Simulation summary

## NbVO5 (P42/m)
r2SCAN results
volume per atom: 12.4 Å3/atom

## rhombohedral beryllium tin sulfide Be4SnS4 (R3m)
r2SCAN+rVV10 results
volume per atom: 16.0 Å3/atom

## trigonal manganese osmium boride MnOs2B2 (P-3m1)
r2SCAN results
volume per atom: 11.2 Å3/atom

## triclinic gallium tin tantalum oxide GaSnTaO6 (P-1)
r2SCAN+rVV10 results
volume per atom: 10.9 Å3/atom